First-principles data

crystal	space group	method	remark	highest Γ-point phonon frequency [cm^-1]
Mo$_{2}$S$_{3}$Te	Pm, #6	rVV10	without LO-TO splitting	412